Ca2AgGa6Sn in P-4m2, tetragonal was studied in DFT (r2SCAN), where its D(E) averaged from about 0.4 eV below to about 0.4 eV above E_F equals 0.222 states/eV per atom.

ScNbP in Pnma, orthorhombic was studied in PET-OMat-S (machine-learned potential), where its volume equals 17.2 A^3/atom.